Computed values

Task: estimate the PBEsol result for Ni3PtSi4Ti4 [P-43m, No. 215] (remark: doubtful: it includes the strain energy of another functional's geometry).
Answer: E_mix (ref. TiNiSi and TiPtSi, both F-43m) 16.59 meV per atom